Crystal  Symmetry  System  Method  Calculated least direct gap [eV]
TaCl5  C2/m  -  PBE0  4.92
bismuth zinc oxyborate (Bi2ZnB2O7)  No. 32  on the r2SCAN structure  an optimally tuned hybrid with spin-orbit coupling  4.25